With r²SCAN + T-matrix and Boltzmann transport, we obtain for V on In's site in bixbyite In2O3 in Ia-3 (C2-symmetric In site, charge +2, no free-carrier scattering) (remark: this method missed its lab check on dopants that give free carriers; the defect's scattering is probably a little low) a critical defect concentration for a 10% drop in κL at 300 K of 5.2e+19 cm⁻³.
Calculations on Sb on Ga's site in β-Ga2O3 in C2/m (octahedral Ga site, neutral, averaged over directions) with r²SCAN + T-matrix and Boltzmann transport (remark: this method missed its lab check) yield a critical defect concentration for a 10% drop in κL at 300 K of 2.1e+19 cm⁻³ and a critical defect concentration for a 50% drop in κL at 300 K of 3.7e+20 cm⁻³.
Calculations on the Co_{C} defect in C in Fd-3m (charge +1, no free-carrier scattering) with r²SCAN + T-matrix and Boltzmann transport (remark: this method missed its lab check on dopants that give free carriers) yield a critical defect concentration for a 10% drop in κL at 300 K of 1.6e+18 cm⁻³ and a critical defect concentration for a 50% drop in κL at 300 K of 2.6e+19 cm⁻³.
Calculations on the Mo_{Ga} defect in GaAs (charge -1, no free-carrier scattering) with HSE06 (partly with r²SCAN force constants) + T-matrix and Boltzmann transport (remark: the same calculation in r2SCAN missed its lab check on dopants that give free carriers; the defect's scattering is probably a little low; the change in the bonds probably reaches beyond the atoms calculated; from a small supercell, whose images affect the defect strongly) yield a critical defect concentration for a 10% drop in κL at 300 K of 5e+19 cm⁻³ and a critical defect concentration for a 50% drop in κL at 300 K of 7.6e+20 cm⁻³.
Calculations on the Fe_{i} defect in 4H-SiC (4H polytype, charge -2, no free-carrier scattering, averaged over directions) with HSE06 (partly with r²SCAN force constants) + T-matrix and Boltzmann transport (remark: the same calculation in r2SCAN missed its lab check on dopants that give free carriers; the defect's scattering is probably a little low; from a small supercell, whose images affect the defect strongly) yield a critical defect concentration for a 10% drop in κL at 300 K of 4.3e+18 cm⁻³ and a critical defect concentration for a 50% drop in κL at 300 K of 6.9e+19 cm⁻³.
With HSE06 (partly with r²SCAN force constants) + T-matrix and Boltzmann transport, we obtain for the Cr_{Zn} defect in ZnInGaO4 in R3m (ordered model, charge +2, 2 unpaired electrons, no free-carrier scattering, averaged over directions) (remark: the same calculation in r2SCAN missed its lab check on dopants that give free carriers; the defect's scattering is probably a little low; leaves out scattering by the defect's spin or reorientation; the real, disordered material conducts heat much less well) a critical defect concentration for a 10% drop in κL at 300 K of 5e+19 cm⁻³.
With PBEsol (partly with r²SCAN force constants) + T-matrix and Boltzmann transport, we obtain for the S_{P} defect in InP (charge +1, no free-carrier scattering) (remark: the same calculation in r2SCAN missed its lab check on dopants that give free carriers; the defect's scattering is probably a little low) a critical defect concentration for a 10% drop in κL at 300 K of 2.6e+19 cm⁻³ and a critical defect concentration for a 50% drop in κL at 300 K of 4.7e+20 cm⁻³.
Calculations on O on N's site in beta-Si3N4 in P63/m (2c (on the threefold axis) N site, charge -1, no free-carrier scattering, averaged over directions) with r²SCAN + T-matrix and Boltzmann transport (remark: this method missed its lab check on dopants that give free carriers; the defect's scattering is probably a little low; this method makes the pure crystal's conductivity far too high; a defect's relative effect may be much too large) yield a critical defect concentration for a 10% drop in κL at 300 K of 8.5e+18 cm⁻³ and a critical defect concentration for a 50% drop in κL at 300 K of 1.4e+20 cm⁻³.
With r²SCAN + T-matrix and Boltzmann transport, we obtain for the Li_{i} defect in m-HfO2 (charge +1, no free-carrier scattering, averaged over directions) (remark: this method missed its lab check on dopants that give free carriers; the defect's scattering is probably a little low; the host's anharmonic force constants fit less well than usual) a critical defect concentration for a 10% drop in κL at 300 K of 1.2e+20 cm⁻³.
Calculations on the Sb_{Al} defect in α-Al2O3 (neutral, averaged over directions) with PBEsol (partly with r²SCAN force constants) + T-matrix and Boltzmann transport (remark: the same calculation in r2SCAN missed its lab check; may not be converged in the phonon mesh) yield a critical defect concentration for a 10% drop in κL at 300 K of 1.6e+19 cm⁻³ and a critical defect concentration for a 50% drop in κL at 300 K of 3e+20 cm⁻³.
Calculations on Ta on Al's site in zinc-blende AlAs in F-43m (neutral, 2 unpaired electrons) with PBEsol (partly with r²SCAN force constants) + T-matrix and Boltzmann transport (remark: the same calculation in r2SCAN missed its lab check; leaves out scattering by the defect's spin or reorientation) yield a critical defect concentration for a 10% drop in κL at 300 K of 1.7e+18 cm⁻³ and a critical defect concentration for a 50% drop in κL at 300 K of 4e+19 cm⁻³.
Calculations on the B_{Sn} defect in rutile SnO2 in P42/mnm (charge -1, B relaxed off the site, like an interstitial beside a vacancy, no free-carrier scattering, averaged over directions) with PBEsol (partly with r²SCAN force constants) + T-matrix and Boltzmann transport (remark: the same calculation in r2SCAN missed its lab check on dopants that give free carriers; the defect's scattering is probably a little low) yield a critical defect concentration for a 10% drop in κL at 300 K of 1.2e+19 cm⁻³ and a critical defect concentration for a 50% drop in κL at 300 K of 1.7e+20 cm⁻³.
With PBEsol (partly with r²SCAN force constants) + T-matrix and Boltzmann transport, we obtain for the B_{P} defect in GaP (charge -2, no free-carrier scattering) (remark: the same calculation in r2SCAN missed its lab check on dopants that give free carriers; the defect's scattering is probably a little low) a critical defect concentration for a 10% drop in κL at 300 K of 2.9e+19 cm⁻³ and a critical defect concentration for a 50% drop in κL at 300 K of 4.8e+20 cm⁻³.
With r²SCAN + T-matrix and Boltzmann transport, we obtain for the Na_{Ga} defect in GaN (charge -2, no free-carrier scattering, averaged over directions) (remark: this method missed its lab check on dopants that give free carriers; the defect's scattering is probably a little low) a critical defect concentration for a 10% drop in κL at 300 K of 1e+19 cm⁻³ and a critical defect concentration for a 50% drop in κL at 300 K of 1.3e+20 cm⁻³.
With PBEsol (partly with r²SCAN force constants) + T-matrix and Boltzmann transport, we obtain for Ge on B's site in BN in F-43m (charge +1, no free-carrier scattering) (remark: the same calculation in r2SCAN missed its lab check on dopants that give free carriers; the defect's scattering is probably a little low; from a small supercell, whose images affect the defect strongly) a critical defect concentration for a 10% drop in κL at 300 K of 2.8e+18 cm⁻³ and a critical defect concentration for a 50% drop in κL at 300 K of 6.1e+19 cm⁻³.
With HSE06 (partly with r²SCAN force constants) + T-matrix and Boltzmann transport, we obtain for the Si_{Ge} defect in Ge (neutral) (remark: the same calculation in r2SCAN missed its lab check) a critical defect concentration for a 10% drop in κL at 300 K of 8.2e+19 cm⁻³.
With PBEsol (partly with r²SCAN force constants) + T-matrix and Boltzmann transport, we obtain for the Si_{i} defect in c-BP (charge +2, no free-carrier scattering) (remark: the same calculation in r2SCAN missed its lab check on dopants that give free carriers; from a small supercell, whose images affect the defect strongly; the force constants are rough) a critical defect concentration for a 10% drop in κL at 300 K of 2.7e+18 cm⁻³ and a critical defect concentration for a 50% drop in κL at 300 K of 4.9e+19 cm⁻³.
Calculations on the Al_{Mg} defect in MgO (charge +1, no free-carrier scattering) with r²SCAN + T-matrix and Boltzmann transport (remark: this method missed its lab check on dopants that give free carriers; the defect's scattering is probably a little low) yield a critical defect concentration for a 10% drop in κL at 300 K of 1.5e+20 cm⁻³.
Calculations on the S_{P} defect in zinc-blende AlP in F-43m (charge +1, no free-carrier scattering) with HSE06 (partly with r²SCAN force constants) + T-matrix and Boltzmann transport (remark: the same calculation in r2SCAN missed its lab check on dopants that give free carriers; the defect's scattering is probably a little low) yield a critical defect concentration for a 10% drop in κL at 300 K of 1.4e+20 cm⁻³.
With PBEsol (partly with r²SCAN force constants) + T-matrix and Boltzmann transport, we obtain for Cr on Ge's site in zinc-blende GeSi in F-43m (ordered model, neutral, 2 unpaired electrons) (remark: the same calculation in r2SCAN missed its lab check; leaves out scattering by the defect's spin or reorientation; from a small supercell, whose images affect the defect strongly; the real, disordered material conducts heat much less well) a critical defect concentration for a 10% drop in κL at 300 K of 4.7e+18 cm⁻³ and a critical defect concentration for a 50% drop in κL at 300 K of 7e+19 cm⁻³.